| Compound | Symmetry | Case | Theory | Result | observed |
|---|---|---|---|---|---|
| AlGa2N3 | I-4m2, no. 119 | - | SevenNet-l3i5 (machine-learned potential) | volume per atom 11.4 Å³ per atom | - |
| HfZr2SnO8 | P-4m2 | - | DFT-PBE | orientationally averaged effective hole mass (harmonic average) 1.397 m_e | - |
| ordered NaTa0.5Nb0.5O3 | R3, no. 146 | +1% uniaxial strain along [0001], other dimensions held | PET-OMAD-S (machine-learned potential) | total energy per atom referenced to zero strain 0.777 meV/atom; stress along the uniaxial loading direction (positive for tension) 2.036 GPa | - |
| AlInO3 | R3c, no. 161 | +4.5% biaxial strain in the (0001) plane | DFT-PBE | volume per atom 11.2 Å³ per atom | - |
| HfS3 | - | 2D sheet | DFT-r2SCAN | electron affinity χ 4.73 eV | - |
| t-O2Zr | - | - | DFT-r2SCAN | theoretical electronic band gap 4.60 eV | band gap = 5.8 eV (tetragonal) |
| HfN3TiZr | P-6m2, no. 187 | +1% biaxial strain in the (0001) plane, other dimensions held | DFT-PBE | theoretical electronic band gap 0.00 eV | - |
| GaInO3 | R-3, no. 148 | -1.6% biaxial strain in the (0001) plane | DFT-PBEsol | CBM effective mass 0.19 m_e | - |